First-principles data

La3PdPt2Pb3 (P-62m) was studied in DFT (r2SCAN), where its mean Bader basin volume (La) equals 22.2 Å³, its mean Bader basin volume (Pd) equals 21.2 Å³, its mean Bader basin volume (Pt) equals 28.4 Å³ and its mean Bader basin volume (Pb) equals 26.9 Å³.
Within DFT (r2SCAN), Dy3NS3 (Pnma) is found to have a mean Bader basin volume (Dy) of 15.6 Å³, a mean Bader basin volume (N) of 15.5 Å³ and a mean Bader basin volume (S) of 28.0 Å³.
CsPaTeO6 (Imma) was studied in DFT (r2SCAN), where its mean Bader basin volume (Cs) equals 39.8 Å³, its mean Bader basin volume (Pa) equals 15.7 Å³, its mean Bader basin volume (Te) equals 8.4 Å³ and its mean Bader basin volume (O) equals 16.0 Å³.
Within DFT (r2SCAN), BaSi3 (P63/mmc) is found to have a mean Bader basin volume (Ba) of 26.9 Å³ and a mean Bader basin volume (Si) of 22.3 Å³.
Within DFT (r2SCAN), Fe2IrPt6 (Fmmm) is found to have a mean Bader basin volume (Fe) of 9.3 Å³, a mean Bader basin volume (Ir) of 15.3 Å³ and a mean Bader basin volume (Pt) of 16.3 Å³.
ScMg2In (P4/mmm) was studied in DFT (r2SCAN), where its mean Bader basin volume (Sc) equals 14.9 Å³, its mean Bader basin volume (Mg) equals 13.8 Å³ and its mean Bader basin volume (In) equals 45.5 Å³.
Within DFT (r2SCAN), Sr6Ag3Ge5 (Cm) is found to have a mean Bader basin volume (Sr) of 21.0 Å³, a mean Bader basin volume (Ag) of 27.0 Å³ and a mean Bader basin volume (Ge) of 34.6 Å³.
LaCuAsO (P4/nmm) was studied in DFT (r2SCAN), where its mean Bader basin volume (La) equals 19.6 Å³, its mean Bader basin volume (Cu) equals 13.9 Å³, its mean Bader basin volume (As) equals 25.2 Å³ and its mean Bader basin volume (O) equals 13.3 Å³.